| Compound | Symmetry | Method | Remark | Rb$_{2}$GeCl$_{5}$Br–Tl$_{2}$GeCl$_{5}$Br mixing energy (I4mm endmembers as reference) [meV/atom] |
|---|---|---|---|---|
| Br1 Cl5 Ge1 Rb1 Tl1 | Imm2 | LAK | doubtful: it includes the strain energy of another functional's geometry | -0.742 |